Q: What does HSE06 hybrid DFT give for cubic Ru-Cu-Zn compound RuCuZn₂ [Fm3̄m]?
A: The calculated band gap is 0.00 eV.

Q: What does HSE06 hybrid DFT give for monoclinic RbKGe₂H₆ [Pm]?
A: The ρ_calc is 2.484 g cm⁻³, the mean distance to the closest neighbouring atom is 1.876 angstrom, the cell parameter a is 4.920 angstrom, the b-axis length is 5.570 angstrom, the lattice parameter c is 7.166 angstrom and the angle β between the conventional lattice vectors a and c is 110.1 °.

Q: What does r2SCAN meta-GGA give for the Se_{P} defect in tetragonal SrFe₂P₄ (strontium iron phosphide) [I4/mmm] (1 of 16 replaced)?
A: The cell parameter a is 6.656 angstrom, the lattice parameter c is 5.327 angstrom, the average distance from the dopant site to its 4 nearest neighbors is 2.371 angstrom and the per-atom volume change ΔV/V0 is 1.740 %.

Q: What does SevenNet-l3i5 (machine-learned potential) give for trigonal Ti₁₀Ga₆C (titanium gallium carbide) [P3̄1m]?
A: The arithmetic mean of the Voigt and Reuss shear moduli is 50.14 GPa, the modulus of elasticity (Hill average) is 130.3 GPa, the elastic stiffness constant C11 is 201.0 GPa, the elastic stiffness constant C12 is 91.95 GPa, the elastic stiffness constant C13 is 69.29 GPa and the elastic stiffness constant C33 is 137.7 GPa.

Q: What does Stillinger-Weber (force field) give for the (11-20) surface of Cd3Hg2STe4 [R3m] (9.0 Å film)?
A: The surface energy γ is 0.53 J/m2.

Q: What does r2SCAN meta-GGA give for cubic Hf-Zr-Ru-Rh compound HfZrRuRh [F4̄3m]?
A: The density of electronic states g(E) within roughly 0.4 eV on either side of the Fermi level is 0.736 states/eV per atom.

Q: What does DFT (PBEsol) give for orthorhombic VNb₂TaO₈ (vanadium niobium tantalum oxide) [Imm2] (remark: not the ground state)?
A: The total magnetic moment per atom is 0.24 Bohr magnetons per atom.

Task: estimate the r2SCAN meta-GGA result for the Al_{Sn} defect in tetragonal Ni-Sn compound Ni₃Sn [I4/mmm] (1 of 8 replaced).
Answer: substitutional energy -0.96 eV

Task: estimate the r2SCAN meta-GGA result for the (010) surface plane of monoclinic Au-Zn compound AuZn₅ [P2₁/m] (12.0 Å slab).
Answer: work function φ 4.09 eV

Task: estimate the r2SCAN+rVV10 result for the Fe_{Ni} defect in hexagonal NbNiB (niobium nickel boride) [P6̄2m] (1 of 9 replaced).
Answer: density of electronic states g(E) within roughly 0.4 eV on either side of the Fermi level 0.523 states/eV per atom, spin polarization near EF 0.92 %, total spin magnetic moment of the cell 1.841 μ_B and highest spin magnetic moment among all atomic sites 1.833 μ_B

Q: What does r2SCAN meta-GGA give for the Li_{Cu} defect (site 9 of 10) in triclinic Ag-Cu compound AgCu₁₉ [P1̄] (1 of 38 replaced)?
A: The substitutional energy is -0.05 eV.

Q: What does DFT (PBEsol) give for tetragonal Ti-Ta-Co-Al compound TiTaCo₂Al₄ [P4mm]?
A: The density of electronic states g(E) within roughly 0.4 eV on either side of the Fermi level is 0.703 states/eV per atom.

Task: estimate the DFT (PBEsol) result for the (010) surface plane of orthorhombic V₅Si (vanadium silicide) [Cmmm] (18.3 Å slab).
Answer: work function φ 5.14 eV

Q: What does HSE06 hybrid DFT give for the (010) surface plane of monoclinic Ga₂Al₃AsSb₄ [Cm] (4.3 Å slab)?
A: The VBM depth below vacuum is 5.55 eV.

Q: What does r2SCAN+SOC give for hexagonal Ca₃IrIn₃Ge₂ (calcium iridium indium germanide) [P6̄2m]?
A: The density of electronic states g(E) within roughly 0.2 eV on either side of the Fermi level is 0.599 states/eV per atom.

Task: estimate the DFT (PBEsol) result for Ca4YSe5 [I4/mmm].
Answer: density of electronic states g(E) within roughly 0.4 eV on either side of the Fermi level 0.177 states/eV per atom